| Formula | System | Functional | Remark | Result |
|---|---|---|---|---|
| bilayer of GaSe-type Ga2SSe (S-Ga-Ga-Se from the bottom) on ZrS2 sliding from AbC AccA to AbC BaaB stacking | sites lettered from the bottom, anions in capitals, strained to a common lattice | rev-vdW-DF2 | not checked against measurements; sensitive to the choice of valence shells | interlayer binding energy (in AbC AccA stacking) 17.13 meV/Å²; sliding barrier (out of AbC AccA stacking) 19.30 meV per unit cell; sliding barrier per area (out of AbC AccA stacking) 1.649 meV/Å²; sliding barrier (out of AbC BaaB stacking) 7.77 meV per unit cell; peak interlayer shear stress (out of AbC AccA stacking) 343 MPa |
| a 5-layer stack of WS2 in AbA CaC AbA CaC AcA stacking | sites lettered from the bottom, anions in capitals | rev-vdW-DF2 | not checked against measurements; this method probably binds layers somewhat too strongly | interlayer binding energy (per interface) 22.62 meV/Å² |
| 4-layer stack of BN in Ab Ba Ab Ba stacking | sites lettered from the bottom, anions in capitals | rev-vdW-DF2 | not checked against measurements; this method probably binds layers somewhat too strongly | interlayer binding energy (per interface) 21.01 meV/Å² |
| bilayer of BiTeI (I-Bi-Te from the bottom) on BiTeI (Te-Bi-I from the bottom) sliding from AbC AcB to AbC BaC stacking | sites lettered from the bottom, anions in capitals | rev-vdW-DF2 | not checked against measurements; sensitive to the choice of valence shells | interlayer binding energy 13.63 meV/Å²; sliding barrier 17.82 meV per unit cell; sliding barrier per area 1.086 meV/Å²; peak interlayer shear stress 220 MPa |
| AbA-BcB-CaC-AbA-BcB stacked WSe2 with layer number N = 5 | sites lettered from the bottom, anions in capitals | rev-vdW-DF2 | not checked against measurements; sensitive to the choice of valence shells | interlayer binding energy (per interface) 22.48 meV/Å² |
| GaS 4-layer slab, AbbA/BccB/CaaC/AccA stacking | sites lettered from the bottom, anions in capitals | rev-vdW-DF2 | not checked against measurements; this method probably binds layers somewhat too strongly | interlayer binding energy (per interface) 15.85 meV/Å² |
| monolayer GaSe-type AlSe on a polar monolayer of CuInP2Se6 | √3×√3 on 1×1 cells, rotated by 30°, the polar layer strained to fit, the polar layer's dipole towards GaSe-type AlSe, which lies on its side with the Cu | r2SCAN+rVV10 | not checked against measurements | interlayer binding energy 15.63 meV/Å²; interlayer spacing between the facing atomic planes 3.330 Å; electrostatic potential step (vacuum above minus below) 0.376 V; electron transfer from the polar layer to GaSe-type AlSe 0.14 ×10¹² cm⁻² |
| HfS2 layer stacked antiparallel on GaS and sliding from the AbbA BaC to the AbbA CbA configuration | sites lettered from the bottom, anions in capitals, strained to a common lattice | optB86b-vdW | not checked against measurements; this method probably binds layers somewhat too strongly | interlayer binding energy (in AbbA CbA stacking) 20.81 meV/Å²; sliding barrier (out of AbbA CbA stacking) 21.50 meV per unit cell; sliding barrier per area (out of AbbA CbA stacking) 1.914 meV/Å²; sliding barrier (out of AbbA BaC stacking) 6.83 meV per unit cell |
| monolayer GaSe-type AlS on a polar monolayer of CuInP2S6 | √3×√3 on 1×1 cells, rotated by 30°, the polar layer strained to fit, the polar layer's dipole away from GaSe-type AlS, which lies on its side without the Cu | rev-vdW-DF2 | not checked against measurements; this method probably binds layers somewhat too strongly | interlayer binding energy 16.47 meV/Å² |
| 5-layer stack of H-MoTe2 in AbA BcB CaC BcB AbA stacking | sites lettered from the bottom, anions in capitals | optB86b-vdW | not checked against measurements; sensitive to the choice of valence shells | interlayer binding energy (per interface) 24.94 meV/Å² |